monoclinic Ag6Ga5 in C2/m | r2SCAN meta-GGA | unscreened plasma frequency 6.30 eV | root mean square (RMS) electron velocity on the Fermi surface 9.33 ×10⁵ m/s | λ × ρ_0 12.4 ×10⁻¹⁶ Ω m² | ω_p,min 4.86 eV | ω_p,max 6.97 eV | best-axis ρλ 10.4 ×10⁻¹⁶ Ω m²
orthorhombic Sr2BiO4 in Pbam | r2SCAN meta-GGA | unscreened plasma frequency 1.72 eV | root mean square (RMS) electron velocity on the Fermi surface 2.48 ×10⁵ m/s | λ × ρ_0 43.0 ×10⁻¹⁶ Ω m² | ω_p,min 1.27 eV | ω_p,max 2.36 eV | best-axis ρλ 23.2 ×10⁻¹⁶ Ω m²